[r2SCAN ΔSCF on r2SCAN+rVV10 geometries] Al2O3(0001) (α phase, clean surface), surface Al atom (bonded to H and 3 O; 0.6 Å above the adsorbate-free surface's top heavy atom) beside the adsorbed product of the step H2 → H* + H* (H2 dissociates at a bond to H), adsorption density 0.73 nm⁻² (remark: the product may have lower forms): core-level Al 2p3/2 binding-energy shift (relative to the substrate's own line) = -0.62 eV, initial-state part of the Al 2p3/2 shift (relative to the substrate's own line) = -1.05 eV, final-state (screening) part of the Al 2p3/2 shift (relative to the substrate's own line) = 0.43 eV
[PBEsol ΔSCF on r2SCAN+rVV10 geometries] (0001) surface of AlN with three fluorine atoms for every four outermost aluminum atoms, surface Al atom (bonded to F and 3 N; 1.7 Å below the adsorbate-free surface's top heavy atom; one of 3 alike) beside intact adsorbed acetylacetone (enol), adsorption density 1.00 nm⁻² (remark: its lab check passed, but had no case like this; the slab has an unscreened polarization field; the slab's own field lowers the top's lines by roughly 0.55 eV against the substrate's; a bond of the surface opens): core-level Al 2p3/2 binding-energy shift (relative to the substrate's own line) = -0.40 eV